1. Y2CrMnO6 (P2_1/c), (010) facet, 8.5 Å film: HSE06 (remark: not the ground state) mean nearest-neighbour distance 1.963 angstrom, z_max − z_min of the slab's atomic positions 7.347 angstrom, shortest interatomic distance 1.848 angstrom
2. HfSe5 (Cmcm), two-dimensional (2D) nanosheet, 2 layers: r2SCAN+D3(BJ) mean nearest-neighbour distance 2.539 angstrom, height difference Δz between the highest and lowest atoms 12.06 angstrom, mean layer spacing 6.876 angstrom
3. CdSnSeTe (R3m), two-dimensional (2D) nanosheet, 4 layers: r2SCAN+D3(BJ) mean nearest-neighbour distance 2.760 angstrom, height difference Δz between the highest and lowest atoms 29.67 angstrom, mean layer spacing 8.171 angstrom
4. YFeF6 (C2/m), (100) facet, 5.2 Å film: PBEsol mean nearest-neighbour distance 1.916 angstrom, z_max − z_min of the slab's atomic positions 5.871 angstrom, shortest interatomic distance 1.844 angstrom
5. Y2Ge3 (Immm), (001) facet, 8.3 Å film: r²SCAN mean nearest-neighbour distance 2.829 angstrom, z_max − z_min of the slab's atomic positions 7.484 angstrom, shortest interatomic distance 2.735 angstrom
6. PdAu3In2 (C2/m), (001) surface, 8.9 Å film: PBEsol mean nearest-neighbour distance 2.779 angstrom, z_max − z_min of the slab's atomic positions 6.934 angstrom, shortest interatomic distance 2.743 angstrom
7. Mg2Zn3Se2Te3 (R3m), (11-20) facet, 4.3 Å film: HSE06 mean nearest-neighbour distance 2.541 angstrom, z_max − z_min of the slab's atomic positions 3.123 angstrom, shortest interatomic distance 2.389 angstrom
8. Ti2Ta4Nb (P-1), (010) facet, 12.2 Å film: r²SCAN mean nearest-neighbour distance 2.725 angstrom, z_max − z_min of the slab's atomic positions 10.90 angstrom, shortest interatomic distance 2.622 angstrom
9. CaLaNi4Ge2 (P-6m2), (11-20) facet, 4.1 Å film: r²SCAN mean nearest-neighbour distance 2.453 angstrom, z_max − z_min of the slab's atomic positions 2.119 angstrom, shortest interatomic distance 2.311 angstrom
10. Zn4STe3 (I-42m), (100) facet, 14.7 Å film: HSE06 mean nearest-neighbour distance 2.445 angstrom, z_max − z_min of the slab's atomic positions 12.46 angstrom, shortest interatomic distance 2.223 angstrom
11. Lu2PbCl2 (R-3m), two-dimensional (2D) nanosheet, 1 layer: r2SCAN+D3(BJ) mean nearest-neighbour distance 2.833 angstrom, height difference Δz between the highest and lowest atoms 6.406 angstrom, lattice constant a 4.135 angstrom
12. Y5AuTe4 (I4/m), (001) facet, 12.1 Å film: r²SCAN mean nearest-neighbour distance 2.927 angstrom, z_max − z_min of the slab's atomic positions 9.672 angstrom, shortest interatomic distance 2.761 angstrom
13. BaIr2B2 (I4/mmm), (101) facet, 7.4 Å film: r²SCAN mean nearest-neighbour distance 2.228 angstrom, z_max − z_min of the slab's atomic positions 5.954 angstrom, shortest interatomic distance 2.018 angstrom
14. U2TlSe6 (Immm), (100) facet, 3.9 Å film: PBEsol mean nearest-neighbour distance 2.873 angstrom, z_max − z_min of the slab's atomic positions 3.901 angstrom, shortest interatomic distance 2.739 angstrom
15. V3CoNi2 (P4/mmm), (101) facet, 9.8 Å film: r²SCAN mean nearest-neighbour distance 2.429 angstrom, z_max − z_min of the slab's atomic positions 8.760 angstrom, shortest interatomic distance 2.310 angstrom
16. Ti3PN (Cmcm), (110) facet, 6.0 Å film: r²SCAN mean nearest-neighbour distance 2.082 angstrom, z_max − z_min of the slab's atomic positions 5.069 angstrom, shortest interatomic distance 1.946 angstrom